Simulation summary

PBEsol on HSE06 geometries gives H in an interstitial position in theta-Al2O3 (charge 0, spin 1/2, about Cs symmetry, nucleus: Al with 6 O at 1.85 to 2.01 Å, 4.01 Å from the atom with the most spin, mean of 2 alike) (remark: this charge is never the stable one) a ²⁷Al quadrupolar coupling constant of 2.97 MHz and a Voronoi spin population of the atom of 0.006 electrons.